Computed values

| Formula | Space group | System | Functional | Remark | Result |
|---|---|---|---|---|---|
| beta-Ga2O3 | - | Cl-for-O substitution next to a S-for-O substitution, charge state +1, at the O site coordinated by 3 Ga at 1.84–1.94 Å | DFT (r2SCAN) | such values missed their lab check | ΔE_B(O 1s) w.r.t. perfect bulk (initial-state approx., 1 atom, 3.8 Å from defect center) 0.34 eV; O 1s core-electron binding energy shift ΔCEBE referenced to defect-free bulk (initial-state model, mean of 2 atoms at a distance of 3.9 Å from the defect centre) 0.14 eV; ΔE_B(O 1s) w.r.t. perfect bulk (initial-state approx., 1 atom, 4.0 Å from defect center) 0.13 eV; ΔE_B(O 1s) w.r.t. perfect bulk (initial-state approx., 1 atom, 4.1 Å from defect center) 0.55 eV |
| monoclinic HfO2 | - | Ba-for-Hf substitution next to a Sn-for-Hf substitution, charge state -2 | DFT (r2SCAN) | such values missed their lab check | ΔE_B(O 1s) w.r.t. perfect bulk (initial-state approx., 1 atom, 1.1 Å from defect center) -0.81 eV; ΔE_B(O 1s) w.r.t. perfect bulk (initial-state approx., 1 atom, 2.1 Å from defect center) -0.11 eV; ΔE_B(O 1s) w.r.t. perfect bulk (initial-state approx., 1 atom, 2.2 Å from defect center) -0.01 eV; ΔE_B(O 1s) w.r.t. perfect bulk (initial-state approx., 1 atom, 2.8 Å from defect center) -0.77 eV; ΔE_B(O 1s) w.r.t. perfect bulk (initial-state approx., 1 atom, 3.1 Å from defect center) -0.24 eV; ΔE_B(O 1s) w.r.t. perfect bulk (initial-state approx., 1 atom, 3.3 Å from defect center) -0.68 eV |
| m-ZrO2 | - | Cl-for-O substitution next to the O vacancy, charge state +1, at the O site coordinated by 3 Zr at 2.05–2.16 Å | DFT (r2SCAN) | such values missed their lab check | ΔE_B(O 1s) w.r.t. perfect bulk (initial-state approx., 1 atom, 3.6 Å from defect center) 0.37 eV; ΔE_B(O 1s) w.r.t. perfect bulk (initial-state approx., 1 atom, 3.7 Å from defect center) 0.34 eV; ΔE_B(O 1s) w.r.t. perfect bulk (initial-state approx., 1 atom, 3.9 Å from defect center) 0.23 eV; ΔE_B(O 1s) w.r.t. perfect bulk (initial-state approx., 1 atom, 4.0 Å from defect center) 0.36 eV; ΔE_B(O 1s) w.r.t. perfect bulk (initial-state approx., 1 atom, 4.2 Å from defect center) 0.37 eV; ΔE_B(O 1s) w.r.t. perfect bulk (initial-state approx., 1 atom, 4.3 Å from defect center) 0.18 eV |
| hexagonal La2O3 | P-3m1 | Zr-for-La substitution next to H at an interstitial site, charge state +2, at the O site coordinated by 4 La at 2.37–2.45 Å | DFT (r2SCAN) | such values missed their lab check | ΔE_B(O 1s) w.r.t. perfect bulk (initial-state approx., 1 atom, 0.5 Å from defect center) 0.85 eV; ΔE_B(O 1s) w.r.t. perfect bulk (initial-state approx., 1 atom, 2.4 Å from defect center) 1.49 eV; ΔE_B(O 1s) w.r.t. perfect bulk (initial-state approx., 1 atom, 2.7 Å from defect center) 0.59 eV; ΔE_B(O 1s) w.r.t. perfect bulk (initial-state approx., 1 atom, 2.8 Å from defect center) 0.59 eV; ΔE_B(O 1s) w.r.t. perfect bulk (initial-state approx., 1 atom, 3.1 Å from defect center) -0.01 eV; O 1s core-electron binding energy shift ΔCEBE referenced to defect-free bulk (initial-state model, mean of 2 atoms at a distance of 3.3 Å from the defect centre) 0.56 eV |